Q: What does r²SCAN+U give for normal spinel Fe₂ZnO₄?
A: The total magnetic moment per atom is 0.0 μ_B/atom.

Task: estimate the r²SCAN+U result for α-MoO3 in Pnma (element: Mo).
Answer: principal EFG component Vzz at Mo 6.05 10²¹ V/m², EFG asymmetry parameter η at Mo 0.52, quadrupole coupling of ⁹⁵Mo 3.22 MHz and frequency of ⁹⁵Mo's highest NQR line 0.92 MHz